Calculated properties

At the transition-state theory on rev-vdW-DF2//r2SCAN+rVV10 level, tricarbonyl(trimethylenemethane)ruthenium adsorbed on a full inhibitor layer of dichlorodimethylsilane (bound by SiMe2Cl2 → SiC2H6Cl* + Cl*; 1.7 per nm²), less one molecule per cell, on bare TiN(100) (1.78 nm² cell) (remark: not checked against measurements; its electronic state is in doubt; with estimated vibrations) shows an activation energy for molecular desorption from the Arrhenius equation at 250 °C of 0.92 eV, a log10 of the molecular desorption rate constant in s⁻¹ at 150 °C of 8.4, a log10 of the molecular desorption rate constant in s⁻¹ at 250 °C of 10.5 and a log10 of the molecular desorption rate constant in s⁻¹ at 350 °C of 11.9. According to transition-state theory on r2SCAN+rVV10, H2O adsorbed on a full inhibitor layer of acetic acid (bound by AcOH + OH* → C2H3O2* + H2O; 4.1 per nm²) on amorphous MoO3 with an OH density of 4.1 nm⁻², as a model of native Mo oxide (simulation cell cross-section 1.46 nm²) (remark: this method missed its lab check on layers' densities and losses; one patch of a glass that a learned potential made) has an activation energy for molecular desorption from the Arrhenius equation at 250 °C of 0.34 eV, a log10 of the desorption prefactor of the molecularly adsorbed species in s⁻¹ at 250 °C of 15.0, a log10 of the molecular desorption rate constant in s⁻¹ at 150 °C of 10.9, a log10 of the molecular desorption rate constant in s⁻¹ at 250 °C of 11.7, a log10 of the molecular desorption rate constant in s⁻¹ at 350 °C of 12.2 and a log10 of the molecular desorption rate constant in s⁻¹ at 450 °C of 12.6. According to transition-state theory on ωB97M-V//r2SCAN+rVV10, HfCl4 adsorbed on a full inhibitor layer of trichloro(propyl)silane (bound by Si(nPr)Cl3 + H* → SiC3H7Cl2* + HCl; 2.5 per nm²), less one molecule per cell, on OH-terminated amorphous HfO2 (6.7 OH nm⁻²) (simulation cell cross-section 1.19 nm²) (remark: not checked against measurements; one patch of a glass that a learned potential made; with estimated vibrations) has an activation energy for molecular desorption from the Arrhenius equation at 250 °C of 2.16 eV, a log10 of the molecular desorption rate constant in s⁻¹ at 150 °C of -7.3, a log10 of the molecular desorption rate constant in s⁻¹ at 250 °C of -2.4 and a log10 of the molecular desorption rate constant in s⁻¹ at 350 °C of 0.9. According to transition-state theory on optB88-vdW//r2SCAN+rVV10, tricarbonyl(cycloheptatriene)molybdenum adsorbed on a full inhibitor layer of ethanol (bound by EtOH → C2H5O* + ½ H2; 6.7 per nm²) on clean (110) facet of W (simulation cell cross-section 1.48 nm²) (remark: not checked against measurements; with estimated vibrations) has an activation energy for molecular desorption from the Arrhenius equation at 250 °C of 0.63 eV, a log10 of the molecular desorption rate constant in s⁻¹ at 150 °C of 10.4, a log10 of the molecular desorption rate constant in s⁻¹ at 250 °C of 11.9 and a log10 of the molecular desorption rate constant in s⁻¹ at 350 °C of 12.8. According to transition-state theory on HSE06-D3(BJ)//r2SCAN+rVV10, H2O adsorbed on a full inhibitor layer of CF3COOH (bound by CF3COOH + OH* → C2O2F3* + H2O; 3.4 per nm²) on OH-terminated amorphous SiO2 (4.1 OH nm⁻²) (simulation cell cross-section 1.45 nm²) (remark: r2SCAN+rVV10 missed its lab check on layers' densities and losses; one patch of a glass that a learned potential made; the slab has a lower form) has an activation energy for molecular desorption from the Arrhenius equation at 250 °C of 0.41 eV, a log10 of the molecular desorption rate constant in s⁻¹ at 150 °C of 11.0, a log10 of the molecular desorption rate constant in s⁻¹ at 250 °C of 12.0, a log10 of the molecular desorption rate constant in s⁻¹ at 350 °C of 12.6 and a log10 of the molecular desorption rate constant in s⁻¹ at 450 °C of 13.0. According to transition-state theory on optB88-vdW//r2SCAN+rVV10, tris(acetylacetonato)ruthenium adsorbed on a full inhibitor layer of bis(dimethylamino)dimethylsilane (bound by SiMe2(NMe2)2 → SiC6H17N2* + ½ H2; 1.9 per nm²), less one molecule per cell, on bare Ru(0001) (1.57 nm² cell) (remark: not checked against measurements; it binds more strongly between the inhibitors; rates may be too high at low temperature; with estimated vibrations) has an activation energy for molecular desorption from the Arrhenius equation at 250 °C of 1.44 eV, a log10 of the molecular desorption rate constant in s⁻¹ at 150 °C of 2.4, a log10 of the molecular desorption rate constant in s⁻¹ at 250 °C of 5.7 and a log10 of the molecular desorption rate constant in s⁻¹ at 350 °C of 7.9. According to transition-state theory on r2SCAN+rVV10, H2 adsorbed on wurtzite CoO(0001) with 5.7 bridging OH per nm² (a model of cobalt's native oxide), carrying the product of Ru(dmbd)(CO)3 → Ru(dmbd)(CO)2* + CO (1.40 nm² cell) (remark: not checked against measurements) has an activation energy for molecular desorption from the Arrhenius equation at 250 °C of 0.03 eV, a log10 of the desorption prefactor of the molecularly adsorbed species in s⁻¹ at 250 °C of 13.1, a log10 of the molecular desorption rate constant in s⁻¹ at 150 °C of 12.8, a log10 of the molecular desorption rate constant in s⁻¹ at 250 °C of 12.8, a log10 of the molecular desorption rate constant in s⁻¹ at 350 °C of 12.9 and a log10 of the molecular desorption rate constant in s⁻¹ at 450 °C of 12.9. At the transition-state theory on rev-vdW-DF2//r2SCAN+rVV10 level, bis(acetylacetonato)dicarbonylruthenium adsorbed on clean (110) facet of Mo (simulation cell cross-section 1.54 nm²) (remark: this method missed its lab check on desorption; the adsorbed molecule has a nearly broken bond) shows an activation energy for molecular desorption from the Arrhenius equation at 250 °C of 5.01 eV, a log10 of the molecular desorption rate constant in s⁻¹ at 150 °C of -38.2, a log10 of the molecular desorption rate constant in s⁻¹ at 250 °C of -26.8, a log10 of the molecular desorption rate constant in s⁻¹ at 350 °C of -19.1 and a log10 of the molecular desorption rate constant in s⁻¹ at 450 °C of -13.5. According to transition-state theory on r2SCAN+rVV10, tricarbonyl(trimethylenemethane)ruthenium adsorbed on a full inhibitor layer of butanethiol (bound by BuSH + OH* → C4H9S* + H2O; 5.8 per nm²), less one molecule per cell, on hydroxylated hexagonal La2O3(0001), with 10.0 OH per nm² (1.20 nm² cell) (remark: not checked against measurements; the slab has a lower form; the surface has many forms, and lower ones may exist; with estimated vibrations) has an activation energy for molecular desorption from the Arrhenius equation at 250 °C of 0.52 eV, a log10 of the desorption prefactor of the molecularly adsorbed species in s⁻¹ at 250 °C of 17.6, a log10 of the molecular desorption rate constant in s⁻¹ at 150 °C of 11.4 and a log10 of the molecular desorption rate constant in s⁻¹ at 250 °C of 12.6. At the transition-state theory on HSE06-D3(BJ)//r2SCAN+rVV10 level, bis(ethylcyclopentadienyl)ruthenium adsorbed on β-Si3N4(0001) with 6.0 Cl and 6.0 NH per nm² (1.50 nm² cell) (remark: not checked against measurements) shows an activation energy for molecular desorption from the Arrhenius equation at 250 °C of 0.57 eV, a log10 of the molecular desorption rate constant in s⁻¹ at 150 °C of 10.3, a log10 of the molecular desorption rate constant in s⁻¹ at 250 °C of 11.6, a log10 of the molecular desorption rate constant in s⁻¹ at 350 °C of 12.5 and a log10 of the molecular desorption rate constant in s⁻¹ at 450 °C of 13.1. At the transition-state theory on rev-vdW-DF2//r2SCAN+rVV10 level, MoF6 adsorbed on clean NiSi(010) facet (space group No. 62 in the Pnma setting, shortest lattice vector b) (simulation cell cross-section 1.13 nm²) (remark: not checked against measurements; a lower, reacted state exists; the adsorbed molecule has a nearly broken bond; the slab has a lower form) shows an activation energy for molecular desorption from the Arrhenius equation at 250 °C of 2.45 eV, a log10 of the molecular desorption rate constant in s⁻¹ at 150 °C of -13.5, a log10 of the molecular desorption rate constant in s⁻¹ at 250 °C of -7.8, a log10 of the molecular desorption rate constant in s⁻¹ at 350 °C of -4.1 and a log10 of the molecular desorption rate constant in s⁻¹ at 450 °C of -1.4. According to transition-state theory on rev-vdW-DF2//r2SCAN+rVV10, tricarbonyl(trimethylenemethane)ruthenium adsorbed on a full inhibitor layer of aniline (bound by aniline → C6H6N* + H*; 2.7 per nm²), less one molecule per cell, on pristine amorphous Al2O3 (simulation cell cross-section 1.11 nm²) (remark: not checked against measurements; one patch of a glass that a learned potential made; with estimated vibrations) has an activation energy for molecular desorption from the Arrhenius equation at 250 °C of 0.74 eV, a log10 of the molecular desorption rate constant in s⁻¹ at 150 °C of 8.7, a log10 of the molecular desorption rate constant in s⁻¹ at 250 °C of 10.4 and a log10 of the molecular desorption rate constant in s⁻¹ at 350 °C of 11.6. According to transition-state theory on rev-vdW-DF2//r2SCAN+rVV10, hydridodimethylaluminium adsorbed on a full inhibitor layer of butanethiol (bound by BuSH → C4H9S* + ½ H2; 6.1 per nm²), less one molecule per cell, on clean (111) facet of Cu (simulation cell cross-section 1.48 nm²) (remark: not checked against measurements; with estimated vibrations) has an activation energy for molecular desorption from the Arrhenius equation at 250 °C of 1.22 eV, a log10 of the molecular desorption rate constant in s⁻¹ at 150 °C of 1.7, a log10 of the molecular desorption rate constant in s⁻¹ at 250 °C of 4.5 and a log10 of the molecular desorption rate constant in s⁻¹ at 350 °C of 6.4.